lead tetraborate (#31)
functional: the Bethe-Salpeter equation (on r2SCAN's bands)
Eb^BSE (lowest singlet exciton): 0.549 eV
energy of the first bright exciton relative to the lowest singlet exciton: 0.000 meV
E(first non-dark singlet) − E(S1): 0.000 meV
first bright exciton's total oscillator strength: 0.58 per nm³
polarization-maximized oscillator strength of the lowest bright excitonic transition: 1.7 per nm³
singlet–triplet exchange splitting of the lowest exciton: 654.4 meV

Mg₇NiO₈ (#123)
functional: r2SCAN+U
theoretical Eg: 4.10 eV

AgCaLi₂ (#225)
functional: r²SCAN
formation energy: -0.06 eV per atom

Co₂FeSc (#166)
functional: PBE
formation energy: -0.26 eV per atom